Relaxed structures from a DFT study of a C dangling bond (backed by three Si) near the interface of SiO2 on the polar faces of 4H-SiC

They can include metastable forms and reference structures, such as a clean host or a free molecule. Learned potentials proposed many of the starting structures, and made any amorphous part.

A reaction's end (C91H9O63SSi120, net moment 1 μB), relaxed in HSE06:
284
Lattice="11.0972 0 0 -0.4268 11.089 0 -0.8096 0.6209 25.9901" pbc="T T T"
C 4.043 4.622 0.527
C 3.179 7.621 0.635
C 4.928 1.629 0.656
C 7.082 3.85 0.741
C 6.165 6.842 0.702
C 8.274 9.016 0.713
C 10.851 0.112 0.791
C 7.978 0.955 0.781
C 1.885 2.372 0.782
C 10.012 3.045 0.81
C 1.011 5.309 0.775
C 9.217 6.044 0.815
C 0.189 8.283 0.82
C 5.313 9.802 0.814
C 2.312 10.561 0.785
Si 2.768 5.858 1.225
Si 6.619 2.12 1.335
Si 3.619 2.886 1.259
Si 5.743 5.111 1.264
Si 7.874 7.301 1.341
Si 4.885 8.071 1.347
Si 7.041 10.286 1.338
Si 1.45 0.655 1.405
Si 0.611 3.575 1.4
Si 8.786 4.308 1.449
Si 1.9 8.815 1.357
Si 9.986 9.497 1.385
Si 4.035 11.029 1.375
Si 9.635 1.352 1.515
Si -0.206 6.581 1.464
C 6.614 2.132 3.227
C 3.63 2.885 3.177
C 5.752 5.084 3.175
C 2.774 5.838 3.158
C 7.891 7.3 3.232
C 4.893 8.054 3.229
C 1.917 8.796 3.245
C 7.044 10.283 3.234
C 1.476 0.66 3.282
C 0.632 3.603 3.28
C 8.75 4.346 3.298
C -0.205 6.564 3.313
C 10.009 9.51 3.27
C 4.045 11.025 3.253
C 9.619 1.38 3.356
Si 5.326 3.367 3.839
Si 2.354 4.116 3.837
Si 4.471 6.323 3.83
Si 6.182 0.411 3.872
Si 3.193 1.165 3.869
Si 0.221 1.888 3.939
Si 8.314 2.614 3.904
Si 10.465 4.837 3.914
Si 7.451 5.583 3.861
Si 1.513 7.066 3.87
Si 9.593 7.794 3.898
Si 6.606 8.549 3.852
Si 3.62 9.293 3.874
Si 0.627 10.016 3.891
Si 8.74 10.74 3.915
C 5.327 3.369 5.741
C 2.356 4.115 5.743
C 4.472 6.328 5.732
C 6.602 8.55 5.747
C 6.181 0.408 5.761
C 3.196 1.162 5.768
C 0.213 1.89 5.81
C 8.306 2.62 5.78
C 10.456 4.84 5.785
C 7.452 5.586 5.75
C 1.507 7.065 5.76
C 9.594 7.797 5.779
C 3.621 9.292 5.767
C 0.632 10.019 5.784
C 8.737 10.744 5.792
Si 1.493 0.659 6.411
Si 9.591 1.385 6.394
Si 6.596 2.127 6.384
Si 3.626 2.882 6.39
Si 0.653 3.619 6.392
Si 8.738 4.351 6.379
Si 5.743 5.098 6.365
Si 2.777 5.834 6.388
Si -0.204 6.571 6.38
Si 7.876 7.316 6.371
Si 4.898 8.054 6.377
Si 1.92 8.79 6.397
Si 10.022 9.521 6.408
Si 7.027 10.266 6.401
Si 4.048 11.016 6.396
C 5.737 5.104 8.246
C 7.872 7.325 8.243
C 1.49 0.663 8.298
C 9.586 1.385 8.263
C 6.59 2.119 8.263
C 3.625 2.879 8.287
C 0.656 3.623 8.265
C 8.741 4.351 8.254
C 2.771 5.835 8.283
C -0.201 6.577 8.252
C 4.897 8.056 8.269
C 1.918 8.791 8.285
C 10.022 9.528 8.289
C 7.024 10.273 8.29
C 4.045 11.014 8.29
Si 7.002 3.851 8.839
Si 9.173 6.109 8.829
Si 7.884 0.912 8.919
Si 4.893 1.645 8.943
Si 1.921 2.395 8.927
Si 10.05 3.1 8.853
Si 4.045 4.602 8.92
Si 1.063 5.341 8.915
Si 6.174 6.824 8.892
Si 3.199 7.56 8.919
Si 0.209 8.296 8.907
Si 8.306 9.04 8.907
Si 5.318 9.777 8.924
Si 2.342 10.517 8.92
Si -0.654 11.26 8.912
C 10.06 3.09 10.71
C 6.991 3.843 10.687
C 9.171 6.117 10.675
C 7.885 0.919 10.826
C 1.916 2.406 10.829
C 4.047 4.605 10.823
C 1.06 5.339 10.82
C 6.174 6.826 10.786
C 3.201 7.565 10.821
C 0.202 8.291 10.794
C 8.303 9.041 10.799
C 5.317 9.78 10.826
C 2.336 10.521 10.805
C -0.661 11.27 10.8
C 4.888 1.646 10.869
Si 8.74 4.35 11.093
Si 1.479 0.672 11.407
Si 5.779 5.089 11.388
Si -0.25 6.557 11.399
Si 7.89 7.295 11.389
Si 1.905 8.796 11.42
Si 10.021 9.539 11.397
Si 7.027 10.276 11.44
Si 9.594 1.422 11.454
Si 6.613 2.16 11.452
Si 3.609 2.898 11.499
Si 0.611 3.618 11.456
Si 2.772 5.84 11.451
Si 4.909 8.057 11.464
Si 4.029 10.994 11.48
C 8.745 4.335 12.815
C 1.481 0.677 13.261
C 5.824 5.08 13.266
C -0.28 6.529 13.299
C 7.907 7.266 13.283
C 1.884 8.795 13.293
C 10.022 9.555 13.264
C 7.025 10.278 13.327
C 9.587 1.45 13.426
C 6.626 2.176 13.382
C 0.569 3.624 13.404
C 2.79 5.858 13.351
C 4.924 8.055 13.402
C 4.025 10.978 13.4
C 3.588 2.921 13.457
Si 10.199 4.789 13.843
Si 7.644 5.433 13.791
Si 9.601 7.812 13.848
Si 8.362 2.879 13.873
Si 4.559 6.298 13.914
Si 1.427 7.069 13.892
Si 0.623 10.045 13.881
Si 8.734 10.773 13.927
Si 6.173 0.427 13.964
Si 3.166 1.147 13.955
Si 0.228 1.873 13.987
Si 5.353 3.414 13.957
Si 2.251 4.197 14.033
Si 6.669 8.524 13.958
Si 3.561 9.215 14.034
C 8.726 4.403 15.131
H 1.27 7.142 15.338
O 4.788 6.167 15.542
O 9.541 7.945 15.478
O 0.674 10.218 15.524
O 6.06 0.437 15.58
O 2.954 1.034 15.583
O 0.425 1.662 15.646
O 5.509 3.633 15.586
O 1.99 4.497 15.644
O 6.993 8.562 15.588
O 8.738 10.513 15.556
O 3.335 8.945 15.653
Si 8.487 9.005 16.123
Si 1.529 0.553 16.206
H 8.709 4.443 16.216
Si 5.174 4.919 16.507
Si 6.2 0.763 17.14
H 10.38 1.769 17.106
Si 2.39 5.15 17.078
O 2.442 6.764 17.084
Si 3.068 8.262 17.115
O 7.434 1.784 17.313
O 3.867 4.579 17.392
O 6.254 5.292 17.642
O 4.869 1.494 17.718
O 8.736 8.958 17.692
O 1.648 0.427 17.805
O 4.513 8.213 17.825
O 6.033 10.431 17.881
O 9.992 1.552 17.962
O 2.058 9.113 18.051
O 1.482 4.605 18.297
Si 8.578 2.164 18.387
O 8.679 3.786 18.506
O 8.912 6.492 18.692
Si 5.555 9.098 18.668
Si 8.374 8.003 18.938
Si 1.458 10.341 18.92
Si 4.521 2.243 19.114
O 6.766 8.107 19.066
O 2.957 2.616 19.244
Si 5.842 5.063 19.231
O 5.441 3.514 19.407
Si 8.66 5.088 19.47
Si 1.855 3.724 19.619
O 0.037 10.062 19.619
H 4.798 5.969 19.697
O 8.126 1.467 19.777
O 4.851 9.586 20.024
O 0.494 3.031 20.149
O 7.184 5.252 20.117
O 2.486 10.677 20.146
O 4.934 1.19 20.255
O 9.061 8.591 20.261
O 9.746 4.869 20.633
Si 4.027 10.804 20.668
O 2.428 4.674 20.831
Si 10.084 9.716 20.796
Si 8.641 1.173 21.275
Si -0.545 3.613 21.265
O 9.206 10.98 21.295
O 9.517 2.468 21.702
O 1.069 6.738 21.691
O -0.19 9.076 22.034
Si 1.628 5.272 22.113
O 7.32 0.96 22.219
O 4.451 10.768 22.23
H 6.775 3.895 22.277
O 0.41 4.236 22.423
Si 0.267 7.701 22.718
Si 5.597 11.548 23.083
O 10.068 6.885 23.245
O 2.435 5.501 23.493
O 5.237 1.617 23.899
O 9.269 4.446 24.039
O 1.251 7.965 23.973
O 3.993 3.706 24.236
O 9.746 2.063 24.31
O 4.866 6.083 24.274
O 6.708 8.207 24.327
O 4 8.364 24.305
O 6.111 10.592 24.261
O 2.572 1.595 24.381
H 5.965 3.63 24.386
O 2.365 10.173 24.37
O 8.681 10.388 24.351
O -0.054 11.256 24.38
Si 9.78 5.904 24.488
Si 3.544 5.189 24.617
Si 4.014 2.202 24.772
Si 5.299 7.548 24.829
Si 2.477 8.622 24.777
Si 7.299 9.675 24.843
Si 1.441 11.34 24.936
Si 9.565 11.671 24.911
Si 8.759 3.179 25.036
S 6.81 4.473 24.994
O 0.075 5.774 25.338
O 7.667 1.791 25.424
O 8.667 6.698 25.384
H 0.986 2.999 25.678
H -0.643 8.856 25.716
H 4.502 10.441 25.712
